Calculations on the rhombohedral ZnHgSeTe(11-20) surface in R3m (4.3 Å thick film) with r2SCAN yield an average distance from each atom to its closest neighbor of 2.491 Å, a film thickness (nucleus to nucleus) of 2.632 Å and a shortest interatomic distance d_min of 2.396 Å.
With PBE, we obtain for a neutral Si vacancy defect (Vac_Si) in cubic PdPtSi in F-43m (24-atom host supercell, chemical potentials taken from the elemental phases) an E_form of 1.95 eV.
With MACE-MPA-0 (machine-learned potential), we obtain for tetragonal lanthanum copper oxyselenide (LaCuOSe) in P4/nmm a formation energy per atom of -2.10 eV/atom.
With PBE, we obtain for SnGe3 in P3m1 a volume of 26.9 Å3/atom.